- Zr5SiN8 (F-43m): PBE (remark: doubtful) single-crystal elastic constant C11 335.0 GPa, single-crystal elastic constant C12 146.8 GPa, polycrystalline Poisson's ratio ν (Hill average) 0.332, longitudinal sound speed in the polycrystalline material 7.564 km s⁻¹
- CsP$_{4}$F$_{13}$ (I$\bar{4}$, no. 82): SevenNet-l3i5 (machine-learned potential) single-crystal elastic constant C11 5.82 GPa, single-crystal elastic constant C12 8.79 GPa, single-crystal elastic constant C13 6.61 GPa, single-crystal elastic constant C33 19.71 GPa, single-crystal elastic constant C44 4.48 GPa
- C1 N2 Nb2 W1 (I4mm, #107): SevenNet-l3i5 (machine-learned potential) single-crystal elastic constant C11 382.5 GPa, single-crystal elastic constant C12 320.9 GPa, single-crystal elastic constant C13 170.4 GPa, single-crystal elastic constant C33 361.6 GPa, single-crystal elastic constant C44 -69.68 GPa
- Au$_{3}$Pd$_{4}$Sn$_{2}$ (P$\bar{3}$m1, no. 164): PET-OMat-S (machine-learned potential) single-crystal elastic constant C11 87.74 GPa, single-crystal elastic constant C12 92.64 GPa, single-crystal elastic constant C13 78.16 GPa, single-crystal elastic constant C33 140.9 GPa, single-crystal elastic constant C44 36.28 GPa
- RuNiSi4 (R-3m): SevenNet-l3i5 (machine-learned potential) single-crystal elastic constant C11 161.3 GPa, single-crystal elastic constant C12 144.7 GPa, single-crystal elastic constant C13 134.7 GPa, single-crystal elastic constant C33 172.9 GPa, single-crystal elastic constant C44 8.57 GPa
- Cd$_{3}$In (Pm$\bar{3}$m, no. 221): PET-OMat-S (machine-learned potential) single-crystal elastic constant C11 41.43 GPa, single-crystal elastic constant C12 29.98 GPa, single-crystal elastic constant C44 -2.36 GPa
- HfSnO$_{4}$ (P$\bar{4}$m2, no. 115), at 20 GPa: PBE single-crystal elastic constant C11 412.8 GPa, single-crystal elastic constant C12 308.8 GPa, single-crystal elastic constant C13 135.0 GPa, single-crystal elastic constant C33 389.4 GPa, single-crystal elastic constant C44 -101.2 GPa
- Mn2AuGa (P4/mmm): MACE-MPA-0 (machine-learned potential) single-crystal elastic constant C11 80.11 GPa, single-crystal elastic constant C12 109.2 GPa, single-crystal elastic constant C13 84.27 GPa, single-crystal elastic constant C33 127.7 GPa, single-crystal elastic constant C44 57.00 GPa